DFT results

Q: What does r2SCAN+rVV10 give for GeSe2 (space group No. 14)?
A: The bulk modulus K is 16 GPa.

Q: What does r2SCAN+U give for Pb8Cu2O9 (space group No. 1)?
A: The bulk modulus K is 20 GPa.

Task: estimate the DFT (r2SCAN) result for ordered CuInSe1.5S0.5 (space group No. 5).
Answer: bulk modulus K 64 GPa

Task: estimate the DFT (r2SCAN) result for Sc5ZrN4 (space group C2/m).
Answer: bulk modulus K 150 GPa